Within r2SCAN, MgPd4 (I4/m) is found to have a plasma frequency of 2.89 eV, a rms Fermi velocity of 2.09 ×10⁵ m/s, a resistivity times mean free path of 15.8 ×10⁻¹⁶ Ω m², a lowest plasma frequency of 2.84 eV, a highest plasma frequency of 2.91 eV and a resistivity times mean free path along best axis of 15.1 ×10⁻¹⁶ Ω m².

Within r2SCAN+rVV10, Ag4Br2Cl2F (C2/m) is found to have a plasma frequency of 1.22 eV, a rms Fermi velocity of 1.32 ×10⁵ m/s, a resistivity times mean free path of 49.6 ×10⁻¹⁶ Ω m², a lowest plasma frequency of 0.81 eV, a highest plasma frequency of 1.54 eV and a resistivity times mean free path along best axis of 36.5 ×10⁻¹⁶ Ω m².

Ca4AuSn3 (Pmm2) was studied in r2SCAN, where its plasma frequency equals 2.59 eV, its rms Fermi velocity equals 3.60 ×10⁵ m/s, its resistivity times mean free path equals 29.2 ×10⁻¹⁶ Ω m², its lowest plasma frequency equals 1.37 eV, its highest plasma frequency equals 3.46 eV and its resistivity times mean free path along best axis equals 17.1 ×10⁻¹⁶ Ω m².

Ba2Pd6GaSb (R-3m) was studied in r2SCAN, where its plasma frequency equals 1.05 eV, its rms Fermi velocity equals 2.52 ×10⁵ m/s, its resistivity times mean free path equals 147 ×10⁻¹⁶ Ω m², its lowest plasma frequency equals 0.81 eV, its highest plasma frequency equals 1.15 eV and its resistivity times mean free path along best axis equals 131 ×10⁻¹⁶ Ω m².

MnRu3 (P6_3/mmc) was studied in r2SCAN, where its plasma frequency equals 5.21 eV, its rms Fermi velocity equals 4.41 ×10⁵ m/s, its resistivity times mean free path equals 9.14 ×10⁻¹⁶ Ω m², its lowest plasma frequency equals 5.09 eV, its highest plasma frequency equals 5.26 eV and its resistivity times mean free path along best axis equals 9.06 ×10⁻¹⁶ Ω m².

Within r2SCAN, Mg4In4Ga (I4/mmm) is found to have a plasma frequency of 7.40 eV, a rms Fermi velocity of 11.5 ×10⁵ m/s, a resistivity times mean free path of 10.9 ×10⁻¹⁶ Ω m², a lowest plasma frequency of 7.21 eV, a highest plasma frequency of 7.49 eV and a resistivity times mean free path along best axis of 10.8 ×10⁻¹⁶ Ω m².

Ni13Zn3 (Amm2) was studied in r2SCAN, where its plasma frequency equals 4.86 eV, its rms Fermi velocity equals 3.04 ×10⁵ m/s, its resistivity times mean free path equals 10.0 ×10⁻¹⁶ Ω m², its lowest plasma frequency equals 4.60 eV, its highest plasma frequency equals 5.20 eV and its resistivity times mean free path along best axis equals 9.28 ×10⁻¹⁶ Ω m².

K3Hg11 (Immm) was studied in r2SCAN, where its plasma frequency equals 3.25 eV, its rms Fermi velocity equals 5.95 ×10⁵ m/s, its resistivity times mean free path equals 30.2 ×10⁻¹⁶ Ω m², its lowest plasma frequency equals 2.80 eV, its highest plasma frequency equals 3.56 eV and its resistivity times mean free path along best axis equals 27.0 ×10⁻¹⁶ Ω m².

Within r2SCAN, Ti2Mn4Ge3C3 (C2/c) is found to have a plasma frequency of 2.05 eV, a rms Fermi velocity of 2.73 ×10⁵ m/s, a resistivity times mean free path of 34.4 ×10⁻¹⁶ Ω m², a lowest plasma frequency of 1.96 eV, a highest plasma frequency of 2.17 eV and a resistivity times mean free path along best axis of 30.5 ×10⁻¹⁶ Ω m².

Rb3AgCd2F9 (P-3m1) was studied in r2SCAN, where its plasma frequency equals 0.89 eV, its rms Fermi velocity equals 1.74 ×10⁵ m/s, its resistivity times mean free path equals 112 ×10⁻¹⁶ Ω m², its lowest plasma frequency equals 0.44 eV, its highest plasma frequency equals 1.05 eV and its resistivity times mean free path along best axis equals 82.3 ×10⁻¹⁶ Ω m².

BaIr2GaSi (P4/nmm) was studied in r2SCAN, where its plasma frequency equals 3.76 eV, its rms Fermi velocity equals 5.69 ×10⁵ m/s, its resistivity times mean free path equals 20.4 ×10⁻¹⁶ Ω m², its lowest plasma frequency equals 3.49 eV, its highest plasma frequency equals 3.89 eV and its resistivity times mean free path along best axis equals 18.7 ×10⁻¹⁶ Ω m².

Within r2SCAN, Fe2Pd3Pt3 (Pmmm) is found to have a plasma frequency of 5.49 eV, a rms Fermi velocity of 5.25 ×10⁵ m/s, a resistivity times mean free path of 10.9 ×10⁻¹⁶ Ω m², a lowest plasma frequency of 5.29 eV, a highest plasma frequency of 5.61 eV and a resistivity times mean free path along best axis of 10.5 ×10⁻¹⁶ Ω m².

Within r2SCAN, Hf5Ru4Zn (P4/mmm) is found to have a plasma frequency of 2.52 eV, a rms Fermi velocity of 5.22 ×10⁵ m/s, a resistivity times mean free path of 43.9 ×10⁻¹⁶ Ω m², a lowest plasma frequency of 1.85 eV, a highest plasma frequency of 2.80 eV and a resistivity times mean free path along best axis of 37.8 ×10⁻¹⁶ Ω m².

LaCo2Sb2 (I4/mmm) was studied in r2SCAN, where its plasma frequency equals 2.93 eV, its rms Fermi velocity equals 4.08 ×10⁵ m/s, its resistivity times mean free path equals 24.1 ×10⁻¹⁶ Ω m², its lowest plasma frequency equals 2.81 eV, its highest plasma frequency equals 2.99 eV and its resistivity times mean free path along best axis equals 23.4 ×10⁻¹⁶ Ω m².

Y2Co3IrP4 (P-4m2) was studied in r2SCAN, where its plasma frequency equals 3.62 eV, its rms Fermi velocity equals 5.00 ×10⁵ m/s, its resistivity times mean free path equals 19.2 ×10⁻¹⁶ Ω m², its lowest plasma frequency equals 2.87 eV, its highest plasma frequency equals 3.94 eV and its resistivity times mean free path along best axis equals 16.1 ×10⁻¹⁶ Ω m².

EuCu6P2 (P4/mmm) was studied in r2SCAN, where its plasma frequency equals 4.52 eV, its rms Fermi velocity equals 5.56 ×10⁵ m/s, its resistivity times mean free path equals 15.2 ×10⁻¹⁶ Ω m², its lowest plasma frequency equals 4.51 eV, its highest plasma frequency equals 4.53 eV and its resistivity times mean free path along best axis equals 14.5 ×10⁻¹⁶ Ω m².